DFT results

A two-dimensional crystal of 3R-tungsten disulphide in No. 160 (2 layers) was studied in PBE+D3(BJ) (remark: doubtful), where its E_vac − E_CBM equals 3.81 eV.

Within vdW-DF-cx, a neutral Te_{Sb} center (site 2 of 3) in triclinic BiSb3S2Te4 in No. 1 (30-atom cell, from the pure elements) is found to have an E_f of 0.90 eV.

A neutral v_{Mo} center (next to 3 Mo, 3 S and 3 Se) in monoclinic Mo4GaSe4S4 in No. 8 (26-atom cell) was studied in DFT-PBEsol, where its average outward displacement of the defect's nearest neighbors equals -0.051 Å and its largest displacement magnitude among host-lattice atoms equals 0.263 Å.

Within DFT-PBEsol, a trigonal InGaAlAs3(11-20) slab in No. 156 (8.2 Å film) is found to have an ionization potential of 5.11 eV.

a CuPt-ordered In2AsSb(11-20) slab (6.7 Å film) was studied in DFT-PBEsol, where its surface energy σ equals 0.49 J/m².

Within DFT-PBEsol, a K_{Sr} center in cubic SrCd in No. 221 (1 in 16) is found to have a ΔE_sub of 1.03 eV.

Within DFT-PBE, a (10-10) thin film of indium(III) arsenide (about 8 Å thick, with Sb for the outermost As) is found to have an average nearest-neighbor distance of 2.708 Å, a height difference Δz between the highest and lowest atoms of 6.298 Å and a minimum distance d_min from a substitution site to any atom in the rest of the slab of 2.781 Å.

Within SevenNet-0 (machine-learned potential), a MnP-type chromium monophosphide(100) slab (7.9 Å film) is found to have a surface energy σ of 1.92 J/m².

Within DFT-PBEsol, a β-silicon nitride(0001) slab (5.8 Å film) is found to have a calculated bandgap of 2.30 eV. As measured, bulk Si3N4 (amorphous) has a band gap of 5.0 eV (298 K).

A neutral P vacancy (site 3 of 3) in Al5P3As2 in Cm (30-atom cell, from the pure elements) was studied in DFT (r2SCAN) (remark: doubtful: it includes the strain energy of another functional's geometry), where its E_f equals 4.76 eV.

Within DFT (LDA), the (11-20) surface of AuGaTe2 in P3m1 (8.8 Å film) is found to have an average nearest-neighbor distance of 2.611 Å, a height difference between the highest and lowest nuclei in the film of 7.823 Å and a minimum distance between any two atoms of 2.538 Å.

Within DFT-PBEsol, a neutral As vacancy (next to 1 Al and 3 Ga) in GaAl2PAs2 in P3m1 (24-atom cell) (remark: doubtful) is found to have a net spin magnetic moment per cell of 0.330 Bohr magnetons and a maximum spin magnetic moment on a single atom of 0.049 Bohr magnetons.

Within DFT (LDA), a monoclinic Ni2GeSi(010) slab in No. 11 (10.1 Å film) (remark: doubtful: it includes the strain energy of another functional's geometry) is found to have a surface energy σ of 2.16 J/m².

The (001) surface of galena (PbS) in Fm-3m (6.0 Å film) was studied in DFT-PBEsol, where its calculated bandgap equals 1.56 eV. In experiments on bulk PbS (Fm-3m), the band gap is 0.41 eV (direct).

Li2CuTeS3I in Cm was studied in SevenNet-0 (machine-learned potential), where its E_form equals -0.62 eV per atom.

The (10-10) surface of ScNbC2 in R-3m (3.7 Å film) was studied in DFT-PBE, where its E_vac − E_CBM equals 3.36 eV.